Simulation summary

clean (010) face of orthorhombic NiSi (Pnma, shortest axis b), Hf atom (in HfI2; bonded to 2 I, and to 3 Si and 3 Ni of the surface) of reacted HfI4 (split into HfI2 (on Ni and Si), I (on Ni) and I (on Si)), adsorption density 0.89 nm⁻² by r²SCAN+rVV10 (remark: the thin slab distorts; the surface is metastable, as it has a lower form; other products may be lower) → distance from Hf to its nearest bonded I neighbour 2.78 Å, maximum bond distance r$_{max}$(Hf–I) 2.85 Å, distance from Hf to the nearest surface Si atom 2.52 Å, longest Hf–Si bond length to the surface 2.94 Å, distance from Hf to the nearest surface Ni atom 2.81 Å, longest Hf–Ni bond length to the surface 3.06 Å
clean Si-Co-Si trilayer-terminated CoSi$_2$(111), Hf atom (in HfI3; bonded to 3 I, and to 4 Si and 3 Co of the surface) of reacted HfI4 (split into HfI3 (on Co and Si) and I (on Co and Si)), adsorption density 0.91 nm⁻² by r²SCAN+rVV10 (remark: other products may be lower) → distance from Hf to its nearest bonded I neighbour 2.74 Å, maximum bond distance r$_{max}$(Hf–I) 2.89 Å, distance from Hf to the nearest surface Si atom 2.69 Å, longest Hf–Si bond length to the surface 3.05 Å, distance from Hf to the nearest surface Co atom 2.91 Å, longest Hf–Co bond length to the surface 3.10 Å